Simulation summary

crystal, symmetry, system, functional, remark, E_surf [J/m²]
Ag2RhCa8(110) surface, #12, 10.0-Å-thick slab, DFT-r2SCAN, -, 0.50
ytterbium hexaboride(110) surface, #221, 14.5-Å-thick slab, DFT-r2SCAN, -, 3.29
Ta2Ni3, P4/nmm, "(110) surface, 4.4 Å film", EAM (force field), -, 1.97
AlGa4Co5(110) surface, #123, 8.0-Å-thick slab, DFT-PBEsol, -, 1.87
YFeSi, P4/nmm, "(100) surface, 6.0 Å film", DFT-r2SCAN, doubtful, 1.51
AuMoTi2(110) surface, #225, 4.5-Å-thick slab, DFT-r2SCAN, -, 2.00
Ni2YbP2(100) surface, #139, 11.5-Å-thick slab, DFT-HSE06, doubtful: it includes the strain energy of another functional's geometry, 1.36
In3Ir(100) surface, #62, 11.2-Å-thick slab, r2SCAN+D3(BJ)-ATM, -, 1.25
ZnHg2Cd2S5(010) surface, #8, 6.1-Å-thick slab, DFT-r2SCAN, -, 0.41
Sn4GeSe5, I4, "(100) surface, 13.9 Å film", MACE-MPA-0 (machine-learned potential), -, 0.16
Mo2V6Nb(100) surface, #12, 9.1-Å-thick slab, rev-vdW-DF2, doubtful: it includes the strain energy of another functional's geometry, 3.00
V4MnAl, P4/mmm, "(110) surface, 4.2 Å film", DFT-HSE06, doubtful: it includes the strain energy of another functional's geometry, 2.49